{"formula": "HfNb₂N", "sg": "P4/nmm", "xc": "r2SCAN meta-GGA", "lowest optical phonon at the zone centre (negative if imaginary) [cm⁻¹]": 69.84}
{"formula": "RuCo₅", "sg": "P6̄2m", "xc": "r2SCAN meta-GGA", "elastic constant C13 [GPa]": 114.6, "elastic constant C33 [GPa]": 373.8, "elastic constant C44 [GPa]": 74.56, "largest spin moment on one atom [μB]": 1.940, "Poisson's ratio (Hill average)": 0.353, "longitudinal speed of sound in a polycrystal [km/s]": 5.673}
{"formula": "YPt₂Ge₂", "sg": "P4/nmm", "case": "pressurized to 3 GPa", "xc": "r2SCAN meta-GGA", "remark": "doubtful: it relaxed to a cell whose proportions differ from the given one's by over 8%", "density of states within about 0.2 eV of the Fermi level [states/eV per atom]": 0.496}
{"formula": "Pb₂ZrTiO₆", "sg": "P4/mmm", "xc": "MACE-MPA-0 (machine-learned potential)", "volume [Å³ per atom]": 13.8}
{"formula": "Pt₃Au₈", "sg": "C2/m", "xc": "r2SCAN meta-GGA", "volume [Å³ per atom]": 16.9}
{"formula": "FeVO4", "sg": "C2/m", "xc": "HSE06 hybrid DFT", "remark": "not the ground state", "calculated band gap [eV]": 2.12, "measured": "FeVO4 (P-1): optical gap 2.1 eV"}
{"formula": "Au₆In₂Ge", "sg": "C2/m", "xc": "SG4", "density of states within about 0.2 eV of the Fermi level [states/eV per atom]": 0.327}
{"formula": "CHN₅O₃", "sg": "Cc", "xc": "r2SCAN meta-GGA", "remark": "doubtful", "hole mass (harmonic mean over directions) [m_e]": 4.296}